First-principles data

We ran hybrid DFT (HSE06) on cubic Mg2Sc6NO in Fm-3m and found that its heat of formation is -1.09 eV/atom.
When tetragonal strontium indium oxide (Sr2InO4) in I4/mmm is calculated with AM05, the DOS within ~0.2 eV of EF is 1.099 states/eV per atom.